crystal  system  functional  remark  result
alpha-quartz O₂Si  Ge_Si-Al_Si complex, charge 0, spin 1/2, about C1 symmetry, nucleus: Si with 4 O at 1.60 to 1.62 Å, 3.89 Å from the atom with the most spin  PBEsol on HSE06 geometries  HSE06, which gave the structure, may spread the hole too far; the isotropic part lacks core polarization  Fermi-contact hyperfine coupling a for silicon-29 9.92 MHz; ²⁹Si anisotropic HFCC A_aniso (A∥ = A_iso + 2A_aniso) -0.62 MHz
clean (110) surface of tungsten  reaction [C4H11O3P]* + Mo(PhEt)2 → [C4H11O3P]Mo(PhEt)* + PhEt (Mo(PhEt)2 = bis(ethylbenzene)molybdenum) at a full inhibitor layer of butylphosphonic acid (bound by BuPO3H2 → PC4H10O3* + ½ H2; 5.4 per nm²), 1.48 nm² supercell, gas pressure 10 Pa  transition-state theory on optB88-vdW//r²SCAN+rVV10  not checked against measurements; from a constrained structure, not a true saddle; the final products' energy is unknown; with estimated vibrations  log10 of the net rate per site in s⁻¹ at 150 °C, ignoring competing reactions -72.4; log10 of the net rate per site in s⁻¹ at 250 °C, ignoring competing reactions -59.1; log10 of the net rate per site in s⁻¹ at 350 °C, ignoring competing reactions -50.1
adsorbed titanium cluster of 5 atoms on the clean Ta-terminated θ-TaN(0001) surface  energetically best mounded or standing shape  DFT (PBEsol)  -  r_min(Ti-Ti) within the cluster 2.38 Å; shortest interatomic distance to Ta in the surface 2.50 Å; net Bader charge of the cluster 1.48 e; net spin magnetisation of the cluster by Hirshfeld partitioning 0.0 μB; cluster adhesion energy referenced to the unrelaxed gas-phase cluster in its supported shape (positive means bound) 14.86 eV
filled skutterudite Fe₄LaP₁₂  r2SCAN-relaxed structure  DFT (PBEsol)  -  specific Sharvin conductance, (001) plane 0.197 ×10¹⁵ S/m²; specific Sharvin conductance, (110) plane 0.207 ×10¹⁵ S/m²; specific Sharvin conductance, (111) plane 0.215 ×10¹⁵ S/m²
elementary step SiCl₂F* + * → SiCl₂* + F* on TaSi₂(10-12) with Si termination  -  optB88-vdW//rev-vdW-DF2  not checked against measurements  ΔrE for separately adsorbed species 0.26 eV
hydroxylated m-HfO₂(-111) surface (OH coverage: 2.3 nm⁻² terminal, 2.3 nm⁻² bridging)  band of the bend of OH bonded to two Hf (the 2nd highest in wavenumber of 4 such; one mode per cell) at the reacting site after the step O-H* + WF6 → O-WF5* + HF, 1.3 nm² surface cell  DFT (PBEsol)  not checked against measurements; the product may have lower forms; rough, from few k-points  IR band intensity per simulation cell (sum over both field directions parallel to the surface) 210 km/mol
indium gallium oxide (amorphous, 1 In per 5 Ga)  O atom (bonded to 2 In and 1 Ga; 3.49 Å from the defect) at an O vacancy (charge 0; the missing O was bonded to 2 In and 2 Ga; nearest metals In at 2.0 Å, In at 2.0 Å, Ga at 2.1 Å, Ga at 2.5 Å and Ga at 3.1 Å)  DFT (r2SCAN)  not checked against measurements; a learned potential made the glass; with the core hole its sign may differ  initial-state O 1s core-level binding energy shift relative to the O average in the defect-free film -0.49 eV; initial-state contribution to the O 1s binding energy shift, referenced to the same atom with no defect present -0.21 eV
gas-phase dissociative ionization e⁻ + CF3CF=CHF → CHF=CF⁺ + CF3 + 2 e⁻  parent molecule: (Z)-1,2,3,3,3-pentafluoropropene  CCSD(T)//ωB97X-D3(BJ)  a ground state's spin is unsure  Eth (thermochemical, 0 K) 14.54 eV